DFT results

## AsSeZr (Immm)
r²SCAN results
N(E) within ~0.2 eV of E<sub>F</sub>: 0.165 states/eV per atom

## IrNiSi4 (R-3m)
TPSS results
N(E) within ~0.2 eV of E<sub>F</sub>: 0.224 states/eV per atom

## CSi<sub>3</sub> (R3m)
HSE06 results
N(E) within ~0.2 eV of E<sub>F</sub>: 0.126 states/eV per atom

## Au<sub>2</sub>CuIn<sub>2</sub>Sb (R3m)
AM05 results
N(E) within ~0.2 eV of E<sub>F</sub>: 0.369 states/eV per atom

## Ag<sub>3</sub>Al<sub>2</sub>Cd<sub>3</sub> (P-62m)
PBEsol results
N(E) within ~0.2 eV of E<sub>F</sub>: 0.282 states/eV per atom

## CuIrZnZr (I-4m2)
HSE06 results
N(E) within ~0.2 eV of E<sub>F</sub>: 0.396 states/eV per atom
Fermi velocity averaged over the Fermi surface: 3.860 10⁵ m/s

## AsIn<sub>2</sub>N (R3m)
v2-sregTM results
N(E) within ~0.2 eV of E<sub>F</sub>: 0.170 states/eV per atom
Fermi velocity averaged over the Fermi surface: 3.623 10⁵ m/s

## Pd<sub>2</sub>ScY (Fm-3m)
vdW-DF3-opt2 results
N(E) within ~0.2 eV of E<sub>F</sub>: 0.674 states/eV per atom
Fermi velocity averaged over the Fermi surface: 5.919 10⁵ m/s

## Ag2SnSTe2 (P3m1)
SG4 results
N(E) within ~0.2 eV of E<sub>F</sub>: 0.591 states/eV per atom

## Hf2NbN3 (Immm)
PBEsol results
N(E) within ~0.2 eV of E<sub>F</sub>: 0.308 states/eV per atom

## AlMo (Cm), on the lattice of VAl
HSE06 results
N(E) within ~0.2 eV of E<sub>F</sub>: 0.468 states/eV per atom

## MoSi2-type Zr2Pd (I4/mmm), +1.5% shear strain between [110] and [001]
HSE06 results
N(E) within ~0.2 eV of E<sub>F</sub>: 0.525 states/eV per atom
Fermi velocity averaged over the Fermi surface: 5.606 10⁵ m/s
E<sub>strained</sub> − E<sub>unstrained</sub>: 0.890 meV per atom
shear stress: 0.967 GPa

## Cu<sub>2</sub>Ga<sub>2</sub>LaY (P-3m1)
rev-vdW-DF2 results
N(E) within ~0.2 eV of E<sub>F</sub>: 0.857 states/eV per atom

## TaMo5 (Cmmm)
r²SCAN results
N(E) within ~0.2 eV of E<sub>F</sub>: 0.478 states/eV per atom

## TiMo3 (Fm-3m)
MS0 results
N(E) within ~0.2 eV of E<sub>F</sub>: 0.773 states/eV per atom
Fermi velocity averaged over the Fermi surface: 5.768 10⁵ m/s

## ThCr2Si2-type BaRh2As2 (I4/mmm)
rSCAN results
N(E) within ~0.2 eV of E<sub>F</sub>: 0.664 states/eV per atom